First-principles data

Task: estimate the r²SCAN+rVV10 result for (Ga, Y) co-doped layered hexagonal AlN with 8.33% Ga and 8.33% Y on the cation sites, layers held flat (0 GPa, Al40Ga4Y4N48 quasirandom supercell, single configuration).
Answer: average Bader charge of Al 2.52 e, average Bader charge of Ga 1.71 e, average Bader charge of Y 1.95 e and average Bader charge of N -2.40 e

Q: What does r²SCAN+rVV10 give for P-substituted zinc blende Al0.75Sc0.25N (2.08% of anion sites) (0 GPa, Al36Sc12PN47 quasirandom supercell, single configuration)?
A: The average Bader charge of Al is 2.48 e, the average Bader charge of Sc is 1.87 e, the average Bader charge of N is -2.33 e and the average Bader charge of P is -2.35 e.

Task: estimate the r²SCAN+rVV10 result for (Sr, Si) co-doped layered hexagonal AlN with 12.5% Sr and 12.5% Si on the cation sites, layers held flat (0 GPa, Al36Sr6Si6N48 quasirandom supercell, single configuration).
Answer: average Bader charge of Al 2.50 e, average Bader charge of Si 3.09 e, average Bader charge of Sr 1.38 e and average Bader charge of N -2.44 e

Task: estimate the r²SCAN+rVV10 result for (Ca, Hf) co-doped layered hexagonal AlN with 16.7% Ca and 16.7% Hf on the cation sites, layers held flat (on a wurtzite-phase (0001) template at 0% epitaxial strain, single quasirandom Al32Ca8Hf8N48 supercell).
Answer: average Bader charge of Al 2.50 e, average Bader charge of Ca 1.38 e, average Bader charge of Hf 2.31 e and average Bader charge of N -2.28 e

Q: What does r²SCAN+rVV10 give for (Be, Zr) co-doped layered hexagonal AlN with 16.7% Be and 16.7% Zr on the cation sites, layers held flat (0 GPa, Al32Be8Zr8N48 quasirandom supercell, single configuration)?
A: The average Bader charge of Al is 2.52 e, the average Bader charge of Be is 1.74 e, the average Bader charge of Zr is 2.30 e and the average Bader charge of N is -2.35 e.

Task: estimate the r²SCAN+rVV10 result for cubic (zinc blende) Al0.67Sc0.33N with 8.33% cation substitution by Si and 8.33% anion substitution by C (0 GPa, Al28Sc16Si4C4N44 quasirandom supercell, single configuration).
Answer: average Bader charge of Al 2.47 e, average Bader charge of Sc 1.86 e, average Bader charge of Si 3.00 e, average Bader charge of N -2.27 e and average Bader charge of C -2.86 e

Task: estimate the r²SCAN+rVV10 result for B3-type Al0.75Sc0.25N with cation-site occupancies of 4.17% Mg and 4.17% Hf (0 GPa, Al32Sc12Hf2Mg2N48 quasirandom supercell, single configuration).
Answer: average Bader charge of Al 2.48 e, average Bader charge of Sc 1.86 e, average Bader charge of Mg 1.69 e, average Bader charge of Hf 2.30 e and average Bader charge of N -2.29 e

Task: estimate the r²SCAN+rVV10 result for wurtzite AlN containing 33.3 at.% yttrium relative to total cations ((0001)-oriented film at +3% biaxial strain, single Al32Y16N48 special quasirandom structure).
Answer: average Bader charge of Al 2.48 e

Task: estimate the r²SCAN+rVV10 result for wurtzite Al0.75Sc0.25N with Zn on 2.08% of the cation sites and Zr on 2.08% of the cation sites (stress-free, one quasi-random Al34Sc12ZrZnN48 cell).
Answer: average Bader charge of Al 2.50 e